Calculated properties

1. the reaction cyclo[CCCH(O)CHCHCH]* → CHCHCHCCCHO* on Mo(110): rev-vdW-DF2 (remark: not checked against measurements) reaction energy (each species adsorbed separately) -0.70 eV
2. non-crystalline SiO2 with 4.1 surface OH groups per square nanometer, reaction O-H* + CoCp2 → O-Co(C5H5)* + CpH (CoCp2 = bis(cyclopentadienyl)cobalt), 1.45 nm² cell: r²SCAN+rVV10 (remark: not checked against measurements; its electronic state is in doubt; one patch of a glass that a learned potential made; other bonds change too; the slab has a lower form) reaction energy (from the separated reactants to the separated products) 0.54 eV, desorption energy of the gaseous product 1.19 eV
3. reaction CCCCHO* + O* → CCCCO* + OH* on the Ru(10-11) surface: optB88-vdW//rev-vdW-DF2 (remark: not checked against measurements) reaction energy (each species adsorbed separately) 0.78 eV
4. dissociation of adsorbed Rh(cyclo[CH2CHCHCHCHCH]) into Rh* and cyclo[CH2CHCHCHCHCH]* on Rh(111): optB88-vdW//rev-vdW-DF2 (remark: this method puts whole depositions too far uphill) reaction energy (each species adsorbed separately) -0.01 eV
5. reaction Mo((CH3)3CN)2(N(CH3)2)* → Mo((CH3)3CN)(N(CH3)2)* + (CH3)3CN* on Si-terminated hexagonal MoSi2(10-11): RPBE//rev-vdW-DF2 (remark: this method puts whole depositions too far uphill) reaction energy (each species adsorbed separately) 0.21 eV
6. cyclo[C(CH2CH3)(SiCl2)CHCHCHCH]* → cyclo[C(CH2CH3)(SiCl)CHCHCHCH]* + Cl* on Ni/Si-terminated NiSi(111): rev-vdW-DF2 (remark: not checked against measurements; the surface itself rearranges) reaction energy (each species adsorbed separately) -0.57 eV
7. the reaction SiBrCH3* → SiCH3* + Br* on Si-terminated NbSi2(10-12): rev-vdW-DF2 (remark: not checked against measurements) reaction energy (each species adsorbed separately) -0.96 eV
8. reaction IrF2* + H* → IrF* + HF* on Ir(211) precovered with 3.7 N per nm², 1.09 nm² cell: RPBE//rev-vdW-DF2 (remark: this method puts whole depositions too far uphill; an adsorbed state may be short-lived) reaction energy (each species adsorbed separately) -0.55 eV
9. BCl2* dissociation to BCl* + Cl* at the (0001) surface of cobalt: r²SCAN+rVV10//rev-vdW-DF2 (remark: not checked against measurements) reaction energy (each species adsorbed separately) -0.95 eV
10. bare W(110), reaction SiMe3(NEt2) → SiMe3* + NEt2* (SiMe3(NEt2) = (diethylamino)trimethylsilane), 1.13 nm² cell: RPBE//r²SCAN+rVV10 (remark: not checked against measurements) reaction energy (from the separated reactants to the adsorbed products, with the surface annealed) 0.20 eV
11. decomposition of chemisorbed or physisorbed Ti(CH3) to surface-bound Ti(CH2) and H on N/Ti-terminated TiN(100): r²SCAN+rVV10//rev-vdW-DF2 (remark: this method puts whole depositions too far uphill) reaction energy (each species adsorbed separately) 0.82 eV
12. otherwise H-covered Si(001) with a (2×1) reconstruction, reaction Ge2H6(g) → GeH3* + GeH3* (dissociative adsorption; GeH3 goes to the Si atom and GeH3 to the Ge atom) at the two atoms of one dimer (bare Si and bare Ge), 2.36 nm² cell: ωB97M-V//r²SCAN+rVV10 (remark: not checked against measurements; other bonds change too; the product isn't quite the equation's) reaction energy (from the separated reactants to the product) -1.24 eV